Within r²SCAN+rVV10, the reaction Ga(CH3)3(g) + H* → Ga(CH3)2* + CH4(g) (exchange with a surface group; the two bonds swap partners) at a surface Si atom on hydrogen-passivated silicon (110) surface (slab area 1.25 nm² per cell) is found to have a length of the newly formed Ga–Si bond in the product of 2.41 Å.